DFT results

lithium zinc phosphide (space group F-43m) was studied in HSE06@PBE, where its computed minimum direct energy gap equals 2.624 eV.